Computed values

At the ωB97M-V//ωB97X-D3(BJ) level, an intermediate of the gas-phase ligand exchange MnCp2 + AlH3 → MnHCp + AlH2Cp (sextet, with both the old and the new bonds) (remark: not checked against measurements; a ground state's spin is unsure) shows a ΔH_298 with respect to the isolated reactants of -92.7 kJ mol⁻¹.

According to PW6B95-D3(BJ)//ωB97X-D3(BJ), the InF3·CH3C(O)OH adduct preceding gas-phase protolysis to In(CH3C(O)O)F2 and HF (singlet state) (remark: not checked against measurements) has a ΔH_298 with respect to the isolated reactants of -145.7 kJ mol⁻¹.

According to PW6B95-D3(BJ)//ωB97X-D3(BJ), the product complex of the gas-phase ligand exchange Pt(CH3)2(cod) + AlI3 → Pt(CH3)(cod)I + Al(CH3)I2 (singlet; cod: 1,5-cyclooctadiene) (remark: not checked against measurements) has a ΔH_298 with respect to the isolated reactants of -122.9 kJ mol⁻¹.

At the PW6B95-D3(BJ)//ωB97X-D3(BJ) level, the pre-reaction complex of the gas-phase protolysis SiF(OH)3 + H2O → Si(OH)4 + HF (singlet state) (remark: not checked against measurements) shows a ΔH_298 with respect to the isolated reactants of -27.8 kJ mol⁻¹.

According to PBE0-D3(BJ)//ωB97X-D3(BJ), the reactant complex of the gas-phase insertion Si(CH3)3(N(CH3)2) + GeH2 → CH3GeH2Si(CH3)2N(CH3)CH3 (singlet state) (remark: not checked against measurements) has a ΔH_298 with respect to the isolated reactants of -116.6 kJ mol⁻¹.

According to ωB97M-V//ωB97X-D3(BJ), the product-side complex of the gas-phase protolysis Ti(N(CH3)2)4 + H2O2 = Ti(N(CH3)2)3(OOH) + HN(CH3)2 (singlet state) (remark: not checked against measurements) has a ΔH_298 with respect to the isolated reactants of -130.0 kJ mol⁻¹.

At the PW6B95-D3(BJ)//ωB97X-D3(BJ) level, an intermediate of the gas-phase ligand exchange Ir(hfac)(CO)2 + Si2H6 → IrH(CO)2 + CF3C(O)CHC(CF3)OSiH2SiH3 (singlet, whose only reacting bonds are the old Ir-O and the new Ir-H; hfac: hexafluoroacetylacetonate) (remark: not checked against measurements) shows a ΔH_298 with respect to the isolated reactants of -36.3 kJ mol⁻¹.

At the r2SCAN-D4//ωB97X-D3(BJ) level, the product complex for the gas-phase abstraction reaction Nb(CH3)3Cl2 + NH2 → Nb(CH2)(CH3)2Cl2 + NH3 (doublet spin state) (remark: not checked against measurements) shows a ΔH_298 with respect to the isolated reactants of -79.2 kJ mol⁻¹.